Computed values

SrCaZrTiO6 (I-4) by r²SCANh (remark: doubtful: it includes the strain energy of another functional's geometry) → energy relative to the composition-weighted average of Sr₂ZrTiO₆ and Ca₂ZrTiO₆ in their I4/m forms 3.257 meV/atom